Calculated properties

At the DFT (LDA) level, Cd₄SnSe₅ (#139) shows an electronic DOS in a window of about ±0.2 eV centered on the Fermi energy of 0.199 states/eV per atom.

At the DFT-PBEsol level, Pt (#225) (uniaxial strain ε = +1% along [001]) shows an electron-phonon resistivity at 300 K of 8 μΩ cm. Experiment gives unstrained Pt (Fm-3m) a resistivity of 9.81 μΩ cm (bulk).

At the DFT-HSE06 level, Hg₃Cd₅S₅Se₃ (#156) (keeping the Hg₃Zn₅S₅Se₃ lattice) shows a computed min. direct gap of 1.023 eV.

At the r²SCAN+SOC level, CsKH2Cl4 (I422) shows a ΔHf of -1.4 eV/atom.

At the DFT-HSE06 level, Nb4CuGaC2 (P-6m2) shows an electronic DOS in a window of about ±0.2 eV centered on the Fermi energy of 0.329 states/eV per atom.

At the PET-OMAD-S (machine-learned potential) level, In3AlAs4 (P3m1) (+1.5% biaxial strain in the (0001) plane) shows a volume per atom of 27 Å3/atom.

At the r²SCAN-L level, MoB₂ (#194) shows a ΔHf of -0.4 eV/atom. When MoB2 (phase not stated) is measured, the formation enthalpy is -23 kcal/mol (298 K).

At the DFT-r2SCAN level, ZrCuAg (#107) (keeping the ZrPdAg lattice) (remark: doubtful) shows a ħω_p,ab of 2.053 eV and a c-axis Drude plasma frequency of 1.305 eV.

According to DFT-PBEsol, Zr3Sc3Ru2Pd4 (I4/mmm) (+0.8% biaxial strain in the (110) plane) has a volume per atom of 17 Å3/atom.

According to DFT-PBEsol, CuSn2Sb (R3m) (on the lattice of AuSn2Sb) has a basal-plane ρλ of 12.81 10⁻¹⁶ Ω m² and a c-axis resistivity scaling figure of merit (ρ0λ) of 7.433 10⁻¹⁶ Ω m².

According to DFT-HSE06, Pb₂In₂STe₄ (#160) has a computed VBM–CBM gap of 0.0 eV.

According to DFT-r2SCAN, Sc2Zr2Cu (I4/mmm) has a c-axis resistivity scaling figure of merit (ρ0λ) of 14.18 10⁻¹⁶ Ω m².

At the PET-OMat-S (machine-learned potential) level, MnZn₃O₄ (#215) shows a volume per atom of 13 Å3/atom.

At the AM05 level, CaPtGeSi₂ (#107) (keeping the CaNiGeSi₂ lattice) shows an electronic DOS in a window of about ±0.2 eV centered on the Fermi energy of 0.245 states/eV per atom.

At the DFT-PBEsol level, LaYGaAl (#216) shows a ΔHf of -0.5 eV/atom.

At the DFT-PBEsol level, Mg₂ScPd₃ (#123) (uniaxial strain ε = -1.5% along [110]) shows a computed VBM–CBM gap of 0.0 eV.

According to PBEsol+DMFT, Co₅Si (#65) has a computed VBM–CBM gap of 0.0 eV.

According to PET-MAD-S 1.6 (machine-learned potential), Al₂LaPtGa (#107) has a volume per atom of 20 Å3/atom.

At the DFT-PBEsol level, CsY₂TlS₄ (#187) (remark: without LO-TO splitting) shows a top zone-centre optical mode of 304 cm⁻¹.

At the MS1 level, Fr₂KYCl₆ (#225) shows a ΔHf of -2.3 eV/atom.

According to DFT-r2SCAN, BaMgTe₂ (#63) has a harmonic average of the effective mass of holes over crystal directions of 0.522 m_e.

According to MS-PBEl, IrPtAg₂Cu₆ (#6) has a volume per atom of 13 Å3/atom.

According to DFT-r2SCAN, Ba₂VSbO₆ (#225) has an electron spin polarization in an energy window around EF of 100 % and a highest spin magnetic moment among all atomic sites of 1.712 Bohr magnetons.

According to r²SCAN+D3(BJ)-ATM, CsRb₄I₂Cl₃ (#71) has an energy relative to the composition-weighted average of CsRb₄I₅ and CsRb₄Cl₅ in their Immm forms of 30.57 meV per atom.